Computed values

Al5 Ni2 Ta1 (space group I4/mmm, No. 139), pressure: 6 GPa
functional: vdW-DF3-opt1
density of states within about 0.2 eV of the Fermi level: 0.279 states/eV per atom